DFT results

According to GGA-PBEsol, the (110) face of hafnium zirconium carbide HfZrC2 (P4/mmm) (9.3 Å thin film) has an average nearest-neighbor distance of 2.267 angstrom, a slab thickness between the outermost nuclei of 6.974 angstrom and a minimum atomic pair distance r_min of 2.201 angstrom. According to SevenNet-l3i5 (machine-learned potential), NaBaBi intermetallic (P-62m) has a highest zone-center phonon frequency of the computed cell of 133.9 cm-1. According to HSE06@PBE, a free-standing 2D crystal of Ga2TeSe (P3m1) (3L) (remark: doubtful) has a conduction band minimum below the vacuum level of 4.14 eV. According to PET-OMat-S (machine-learned potential), Al4GaBAs6 (Cm) has an arithmetic mean of the Voigt and Reuss shear moduli of 43.36 GPa, a VRH Young's modulus of 108.4 GPa, a highest zone-center phonon frequency of the computed cell of 566.3 cm-1 and a formation energy referenced to the Cm phases of GaAl5As6 and GaB5As6 of 67.05 meV per atom.